Calculated properties

r²SCAN run on SrCa₂Ni₃Ir₃ (P2, monoclinic) finished: density = 10.09 g/cm³, energy above competing phases = 19 meV/atom, cohesive energy = 4.93 eV/atom, states at Fermi level = 0.48 per eV per atom
r²SCAN run on K3LiNb4O12 (P4mm) finished: density = 4.42 g/cm³, energy above competing phases = 20 meV/atom, cohesive energy = 5.96 eV/atom
r²SCAN run on Ni₃In₂Si₃O₁₂ (Pnma, orthorhombic) finished: density = 4.99 g/cm³, energy above competing phases = 31 meV/atom, cohesive energy = 5.50 eV/atom
r²SCAN+rVV10 run on ZnH(OH) (Cmc2₁, orthorhombic) finished: density = 3.34 g/cm³, cohesive energy = 3.03 eV/atom
r²SCAN+rVV10 run on potassium metagallate (KGaO₂) (R3̄m, rhombohedral) finished: density = 4.90 g/cm³, cohesive energy = 4.38 eV/atom; vs measured: KGaO2 (Pbca): density = 3.78 g/cm³
r²SCAN run on PdHf₇O₁₆ (C2/c, monoclinic) finished: density = 9.27 g/cm³, energy above competing phases = 50 meV/atom, cohesive energy = 7.25 eV/atom
r²SCANh run on Ca₇CuZn₈O₁₆ (P1, triclinic) finished: density = 5.00 g/cm³
r²SCAN+rVV10 run on BaAgP (P6₃/mmc, hexagonal) finished: density = 5.95 g/cm³, energy above competing phases = -62 meV/atom, cohesive energy = 3.87 eV/atom